Simulation summary

the (114) Mn4Rh2IrGa surface (I-4m2) was studied in r2SCAN, where its workfunction equals 4.68 eV.
Within r2SCAN, the (211) Y2CuTe4 surface (Fd-3m) (remark: perhaps lowered by a distortion) is found to have a surface energy of 0.40 J/m^2.
Mg2NF (P-3m1) was studied in r2SCAN, where its formation energy from the elements equals -1.83 eV/atom.
Within r2SCAN, LiMgAlIrO6 (C2) is found to have a maximum local magnetic moment of 1.13 μ_B, a magnetization of 0.00 T and a min(E_non-FM) − EFM of -76 meV per magnetic atom.